Computed values

optB88-vdW run on Cs2PdH2 (Pnnm) (remark: doubtful: it includes the strain energy of another functional's geometry) finished: E_form = -0.27 eV/atom